| crystal | symmetry | theory | C44 [GPa] | Voigt-Reuss-Hill Poisson ratio ν_VRH | longitudinal wave velocity of the polycrystalline aggregate [km s⁻¹] | transverse wave speed c_T in a polycrystalline solid [km s⁻¹] | Θ_D (elastic) [K] |
|---|---|---|---|---|---|---|---|
| scandium copper phosphide (ScCu4P2) | P42/mnm | PET-OMat-S (machine-learned potential) | 56.83 | 0.307 | 5.694 | 3.006 | 420.8 |
| Nb-Co-Zn compound Nb2CoZn | P4/mmm | PET-OMat-S (machine-learned potential) | 92.38 | 0.369 | 4.841 | 2.202 | 297.9 |
| zirconium vanadium silicide (Zr2VSi2) | P4/mbm | PET-OMat-S (machine-learned potential) | 120.5 | 0.229 | 6.894 | 4.087 | 523.2 |
| Sr8RuRhO12 | R-3 | MACE-MPA-0 (machine-learned potential) | 44.78 | 0.292 | 5.293 | 2.869 | 384.7 |